Computed values

* CoTiNi2N (P4/mmm, no. 123): AM05 electronic density of states near the Fermi level (within about 0.4 eV) 1.421 states/eV per atom, maximum spin magnetic moment on a single atom 0.000 Bohr magnetons
* Ru4NiRh3P4 (P-43m, no. 215): HSEsol (remark: doubtful) electronic density of states near the Fermi level (within about 0.4 eV) 0.461 states/eV per atom
* delta′-niobium mononitride: r2SCAN meta-GGA electronic density of states near the Fermi level (within about 0.4 eV) 0.196 states/eV per atom
* HfV2Rh9 (P-3m1, no. 164), +1.6% biaxial strain in the (0001) plane, other dimensions held: HSE06 hybrid DFT electronic density of states near the Fermi level (within about 0.4 eV) 0.451 states/eV per atom, strain energy per atom 13.97 meV per atom, mean in-plane normal stress in the tension-positive convention 9.771 GPa
* Au4MnCu (P2/m): DFT-LDA electronic density of states near the Fermi level (within about 0.4 eV) 0.422 states/eV per atom, electron spin polarization in an energy window around EF -28.54 %, maximum spin magnetic moment on a single atom 3.723 Bohr magnetons
* Ru2Rh4In5Ga (I4mm), +1% uniaxial strain along [110]: HSE06 hybrid DFT electronic density of states near the Fermi level (within about 0.4 eV) 0.224 states/eV per atom, strain energy per atom 0.852 meV per atom, uniaxial stress (tension positive) 1.771 GPa
* LaW2Ge2C (P4/mmm): r²SCAN+SOC electronic density of states near the Fermi level (within about 0.4 eV) 0.400 states/eV per atom
* Hf2Ti2BiSb (I4mm, no. 107): optB86b-vdW electronic density of states near the Fermi level (within about 0.4 eV) 0.732 states/eV per atom
* IrGa (Pnma, no. 62): BEEF-vdW electronic density of states near the Fermi level (within about 0.4 eV) 0.630 states/eV per atom
* Sr2PdGa3 (P-6m2, no. 187): DFT (PBEsol) electronic density of states near the Fermi level (within about 0.4 eV) 0.594 states/eV per atom, G_VRH 25.04 GPa, VRH-averaged elastic modulus E 64.31 GPa, elastic tensor component C11 108.5 GPa, elastic tensor component C12 46.18 GPa, elastic tensor component C13 34.24 GPa
* BaMgAg (P4/nmm, no. 129): HSE12s electronic density of states near the Fermi level (within about 0.4 eV) 0.710 states/eV per atom
* ordered PtAl0.25Ga0.75 (Im-3m, no. 229): DFT (PBEsol) electronic density of states near the Fermi level (within about 0.4 eV) 0.415 states/eV per atom, highest phonon frequency at q = 0 for the cell used in the calculation 237.0 cm^-1